DFT results

Within rev-vdW-DF2//PBE0-D3(BJ), the gas-phase reaction C2H4 → C2H2 + H2 (remark: not checked against measurements) is found to have a reaction enthalpy at 298 K of 178.9 kJ/mol.
the gas-phase reaction La(OiPr)3 → La(OH)(OiPr)2 + propene was studied in ωB97M(2)//PBE0-D3(BJ) (remark: not checked against measurements), where its reaction enthalpy at 298 K equals 66.8 kJ/mol.
the gas-phase reaction SiCl2(CH3)2 → SiCl2(CH2)(CH3) + H was studied in ωB97M(2)//PBE0-D3(BJ) (remark: not checked against measurements), where its reaction enthalpy at 298 K equals 431.7 kJ/mol.
the gas-phase reaction cyclo[CH(CH(CH3)2)CH2CH2CH(CH3)CH2CH2] → cyclo[C(CH3)CH2CH2CH(CH(CH3)2)CH2CH] + H2 was studied in r²SCAN+rVV10//PBE0-D3(BJ) (remark: not checked against measurements), where its reaction enthalpy at 298 K equals 105.8 kJ/mol.
the gas-phase reaction CH2CCCCH2 → CH2CCCCH + H was studied in RPBE//PBE0-D3(BJ), where its reaction enthalpy at 298 K equals 330.5 kJ/mol.
Within RPBE//PBE0-D3(BJ), the gas-phase reaction HCHO → CO + H2 (remark: not checked against measurements) is found to have a reaction enthalpy at 298 K of 10.5 kJ/mol.
Within r²SCAN-D4//ωB97X-D3(BJ), the gas-phase abstraction Ir(acac)(cod) + H → Ir(CH3C(O)CHC(CH2)O)(cod) + H2 (acac: acetylacetonate, cod: 1,5-cyclooctadiene) (remark: the same calculation in ωB97M-V missed its lab check on transition metals' reaction enthalpies) is found to have a reaction enthalpy at 298 K of -59.1 kJ/mol.
the gas-phase reaction As(OEt)3 → AsH(OEt)2 + MeCHO was studied in CCSD(T)//PBE0-D3(BJ) (remark: not checked against measurements), where its reaction enthalpy at 298 K equals 104.8 kJ/mol.
the gas-phase reaction Al(CH3)3 + Si(OH)2(OSiH3)2 → Al(OSi(OH)(OSiH3)2)(CH3)2 + CH4 (second reactant: a molecular model of a geminal silanol; surface modeled: silica) was studied in ωB97M-V//ωB97X-D3(BJ) (remark: not checked against measurements; the new group bends back onto the metal, which a surface may not allow), where its reaction enthalpy at 298 K equals -178.6 kJ/mol, its Gibbs energy of reaction at 100 °C and 1 bar equals -154.8 kJ/mol, its Gibbs energy of reaction at 200 °C and 1 bar equals -148.8 kJ/mol, its Gibbs energy of reaction at 300 °C and 1 bar equals -142.8 kJ/mol and its Gibbs energy of reaction at 400 °C and 1 bar equals -136.8 kJ/mol.
the gas-phase abstraction Zn(C2H5)2 + H → Zn(C2H4)(C2H5) + H2 was studied in r²SCAN-D4//ωB97X-D3(BJ), where its reaction enthalpy at 298 K equals -61.0 kJ/mol.
Within r²SCAN-D4//PBE0-D3(BJ), the gas-phase reaction Ru(C2H5)Cp(CO)2 → RuCp(CO)2 + C2H5 (remark: not checked against measurements) is found to have a reaction enthalpy at 298 K of 203.1 kJ/mol.
the gas-phase reaction Ni(acac)2 + NH3 → Ni(NH2)(acac) + Hacac (acac: acetylacetonato) was studied in PBE0-D3(BJ) (remark: not checked against measurements; a ground state's spin is unsure), where its reaction enthalpy at 298 K equals 116.0 kJ/mol and its reaction entropy at 298 K and 1 bar equals 84 J/(mol K).
Within CCSD(T)//ωB97X-D3(BJ), the gas-phase abstraction TiCpCl3 + CH3 → TiCpCl2 + CH3Cl (remark: the same calculation in ωB97M-V missed its lab check on transition metals' reaction enthalpies) is found to have a reaction enthalpy at 298 K of 7.2 kJ/mol.
Within PBE0-D3(BJ), the gas-phase reaction WCl4 + NH3 → WCl3(NH2) + HCl (remark: not checked against measurements) is found to have a reaction enthalpy at 298 K of 43.5 kJ/mol and a reaction entropy at 298 K and 1 bar of 16 J/(mol K).
the gas-phase reaction CH3F → CHF + H2 was studied in optB88-vdW//PBE0-D3(BJ) (remark: not checked against measurements), where its reaction enthalpy at 298 K equals 374.1 kJ/mol.
Within PBE0-D3(BJ)//ωB97X-D3(BJ), the gas-phase oxidative addition IrCp(CO) + NH3 → IrH(NH2)Cp(CO) (remark: the same calculation in ωB97M-V missed its lab check on transition metals' reaction enthalpies; strong spin-orbit coupling is left out) is found to have a reaction enthalpy at 298 K of -130.2 kJ/mol.
the gas-phase reaction of RhCl(CO) with HCl giving the oxidative-addition product RhHCl$_2$(CO) was studied in PW6B95-D3(BJ)//ωB97X-D3(BJ) (remark: the same calculation in ωB97M-V missed its lab check on transition metals' reaction enthalpies), where its reaction enthalpy at 298 K equals -85.3 kJ/mol.
the gas-phase reaction BiF3 + NH3 → BiF2(NH2) + HF was studied in ωB97M-V//PBE0-D3(BJ) (remark: not checked against measurements), where its reaction enthalpy at 298 K equals 58.0 kJ/mol, its Gibbs energy of reaction at 298 K and 1 bar equals 54 kJ/mol, its Gibbs energy of reaction at 500 K and 1 bar equals 52 kJ/mol and its Gibbs energy of reaction at 700 K and 1 bar equals 49 kJ/mol.
gas-phase ligand exchange between HfCl$_4$ and Zn(C$_2$H$_5$)$_2$ to form Hf(C$_2$H$_5$)Cl$_3$ and Zn(C$_2$H$_5$)Cl was studied in PBE0-D3(BJ)//ωB97X-D3(BJ) (remark: not checked against measurements), where its reaction enthalpy at 298 K equals 18.5 kJ/mol.
Within r²SCAN-D4//ωB97X-D3(BJ), the gas-phase reaction Si(CH3)3(NHSi(CH3)3) + cyclo[CH2SiH2CH2SiH2] → Si(CH3)3(CH2SiH2CH2SiH2NHSi(CH3)3) (second reactant: a molecular model of a carbosilane ring of two Si; surface modeled: a low-k organosilicate) (remark: not checked against measurements) is found to have a reaction enthalpy at 298 K of -90.0 kJ/mol.
Within ωB97M(2)//PBE0-D3(BJ), the gas-phase reaction AsH2(OEt) → AsH2(OH) + C2H4 (remark: not checked against measurements) is found to have a reaction enthalpy at 298 K of 70.8 kJ/mol.
Within r²SCAN-D4//ωB97X-D3(BJ), gas-phase ligand exchange between Al(CH$_3$)$_2$Cl and AlH(CH$_3$)$_2$ to form AlH(CH$_3$)Cl and Al(CH$_3$)$_3$ (remark: not checked against measurements) is found to have a reaction enthalpy at 298 K of 4.7 kJ/mol.
the formation of Ru(OH)ClF$_4$ from RuOF$_4$ and HCl via gas-phase addition was studied in PW6B95-D3(BJ)//ωB97X-D3(BJ) (remark: not checked against measurements; spin-contaminated), where its reaction enthalpy at 298 K equals 35.3 kJ/mol.
Within r²SCAN-D4//ωB97X-D3(BJ), the homogeneous gas-phase protolytic reaction between SiCl$_4$ and N$_2$H$_4$ producing SiCl$_3$NHNH$_2$ and HCl is found to have a reaction enthalpy at 298 K of 11.1 kJ/mol.
Within rev-vdW-DF2//PBE0-D3(BJ), the gas-phase reaction Si(CH3)3(N(CH3)2) → Si(CH3)3(NCH3) + CH3 is found to have a reaction enthalpy at 298 K of 343.5 kJ/mol.
the gas-phase reaction CoCp(CO) + Si(OH)(NH2)3 → CoH(OSi(NH2)3)Cp(CO) (second reactant: a molecular model of a silanol on nitride; surface modeled: silicon nitride) was studied in PW6B95-D3(BJ)//ωB97X-D3(BJ) (remark: not checked against measurements), where its reaction enthalpy at 298 K equals 48.5 kJ/mol.
the gas-phase abstraction RhCl(PF3)2 + SiCl3 → Rh(PF3)2 + SiCl4 was studied in ωB97M-V//ωB97X-D3(BJ) (remark: this method missed its lab check on transition metals' reaction enthalpies), where its reaction enthalpy at 298 K equals -111.5 kJ/mol, its Gibbs energy of reaction at 100 °C and 1 bar equals -107.2 kJ/mol, its Gibbs energy of reaction at 200 °C and 1 bar equals -106.5 kJ/mol, its Gibbs energy of reaction at 300 °C and 1 bar equals -105.9 kJ/mol and its Gibbs energy of reaction at 400 °C and 1 bar equals -105.4 kJ/mol.
Within ωB97M-V//PBE0-D3(BJ), the gas-phase reaction Ir(MeCp)(C2H4)2 + NH3 → Ir(NH2)(C2H4)2 + MeCpH (remark: not checked against measurements) is found to have a reaction enthalpy at 298 K of 229.2 kJ/mol, a Gibbs energy of reaction at 298 K and 1 bar of 215 kJ/mol, a Gibbs energy of reaction at 500 K and 1 bar of 205 kJ/mol and a Gibbs energy of reaction at 700 K and 1 bar of 195 kJ/mol.
Within ωB97M-V//ωB97X-D3(BJ), the gas-phase reaction C6H5NH2 + cyclo[OSiH2OSiH2OSiH2] → C6H5NHSiH2OSiH2OSiH2OH (second reactant: a molecular model of a siloxane ring of three Si; surface modeled: silica) (remark: not checked against measurements) is found to have a reaction enthalpy at 298 K of 6.8 kJ/mol, a Gibbs energy of reaction at 100 °C and 1 bar of 63.7 kJ/mol, a Gibbs energy of reaction at 200 °C and 1 bar of 79.8 kJ/mol, a Gibbs energy of reaction at 300 °C and 1 bar of 95.8 kJ/mol and a Gibbs energy of reaction at 400 °C and 1 bar of 111.6 kJ/mol.
Within PBE0-D3(BJ), the gas-phase reaction SiMe3(tBu) → SiHMe3 + Me2C=CH2 (remark: not checked against measurements) is found to have a reaction enthalpy at 298 K of 111.3 kJ/mol and a reaction entropy at 298 K and 1 bar of 177 J/(mol K).
Within PBE0-D3(BJ), the gas-phase reaction SnMe(NMe2)3 + H2O → Sn(NMe2)3(OH) + CH4 (remark: not checked against measurements) is found to have a reaction enthalpy at 298 K of -38.8 kJ/mol and a reaction entropy at 298 K and 1 bar of -2 J/(mol K).
the gas-phase reaction AlH2Cl → AlH + HCl was studied in CCSD(T)//PBE0-D3(BJ) (remark: not checked against measurements), where its reaction enthalpy at 298 K equals 271.1 kJ/mol.